Simulation summary

- wurtzite BeO, F replacing O, charge +1, atom: Be with 3 O at 1.59 to 1.60 Å and 1 F at 1.80 Å, 1.8 Å from the defect: r2SCAN meta-GGA ground-state Bader charge of Be 1.72 e, Bader charge difference Δq of Be (defective minus pristine crystal) 0.00 e